DFT results

At the r2SCAN level, Sn4Cu3Au [#51] (-1% biaxial strain parallel to (001)) shows a maximum first-shell Au–neighbour separation r_max of 2.933 Å and an out-of-plane strain normal to (001) of 1.043 %.
At the PBEsol level, Au4Li12SO11 [#38] shows a maximum first-shell Au–neighbour separation r_max of 2.236 Å.
At the PBE level, Sn8AuPd [#21] (external pressure of 4 GPa) shows a maximum first-shell Au–neighbour separation r_max of 2.897 Å and a change in cell volume of -6.107 %.
According to PBEsol, Sn8CuAu [#21] (-1% strain applied along the [100] axis) has a maximum first-shell Au–neighbour separation r_max of 2.883 Å and an average Poisson strain of 0.404 %.
According to r2SCAN, AuTh [#63] (-3% biaxial strain parallel to (001)) has a maximum first-shell Au–neighbour separation r_max of 3.188 Å and an out-of-plane strain normal to (001) of 3.733 %.